Computed values

| Crystal | Symmetry | Theory | Result | lab value |
|---|---|---|---|---|
| KYbPo2 | P-3m1 | r²SCAN+rVV10 | D_calc 7.02 g/cm^3; energy of cohesion 3.22 eV/atom; density of states at the Fermi level 0.963 per eV per atom | - |
| HfO2 (hafnium oxide) | Pnma | r²SCAN | D_calc 10.47 g/cm^3; energy relative to competing phases 37 meV atom⁻¹; energy of cohesion 7.78 eV/atom | HfO2 (phase not stated): density = 10.2 g/cm³, cohesive energy = 7.815 eV per atom (heats of formation) |
| Cd3SnP2S2 | Pmc21 | r²SCAN+rVV10 | D_calc 4.81 g/cm^3; energy relative to competing phases 9 meV atom⁻¹; energy of cohesion 3.05 eV/atom | - |
| Zr2TeS | P-6m2 | r²SCAN | D_calc 6.79 g/cm^3; energy relative to competing phases 67 meV atom⁻¹; energy of cohesion 5.53 eV/atom; density of states at the Fermi level 0.14 per eV per atom | - |